La4Bi3 (I-43d): theory against experiment

Band gap
- calculated, DFT (LDA): 0.00 eV
- calculated, r2SCAN+rVV10: 0.00 eV
- calculated, vdW-DF-C09: 0.00 eV
- calculated, DFT-r2SCAN: 0.00 eV
- calculated, DFT-PBEsol: 0.00 eV
- calculated, vdW-DF-cx: 0.00 eV
- lab: 0 eV (anti-Th3P4 type, a metal, no gap)